## TiSi3 [Pmma, orthorhombic]
DFT-r2SCAN results
theoretical density: 3.52 g/cc
E_hull (compound itself excluded from the hull): 56 meV per atom
atomisation energy per atom: 5.03 eV atom⁻¹
N(E_F): 0.23 per eV per atom

## SnCrF7 [P21/c, monoclinic]
r2SCAN+U+rVV10 results
remark: the magnetic order is undecided
maximum magnetic moment on an individual atom: 2.39 μB
saturation magnetization: 0.33 T
E(lowest non-FM order) − E(FM): 0.0 meV per magnetic atom

## Ga3S4 [P1, triclinic]
r2SCAN+rVV10 results
theoretical density: 3.67 g/cc
E_hull (compound itself excluded from the hull): 39 meV per atom
atomisation energy per atom: 3.82 eV atom⁻¹

## BiAl2Sb [R-3m, rhombohedral]
r2SCAN+rVV10 results
net spin moment: 0.00 μ_B/atom

## OsWSi3 [I4mm, tetragonal]
DFT-r2SCAN results
theoretical density: 11.48 g/cc
E_hull (compound itself excluded from the hull): 215 meV per atom
atomisation energy per atom: 6.19 eV atom⁻¹
N(E_F): 0.26 per eV per atom

## double perovskite IrCaBa2O6
DFT-r2SCAN results
modulus of elasticity in shear: 66 GPa
Young's modulus E: 168 GPa

## Cu2OF2 [C2/c, monoclinic]
r2SCAN+U+rVV10 results
energy of the lowest non-altermagnetic order relative to the lowest altermagnetic order: -0.7 meV per magnetic atom

## V6Ti5Sc2MgCaN15 [C2, monoclinic]
DFT-r2SCAN results
average volume per atom: 9.8 Å3/atom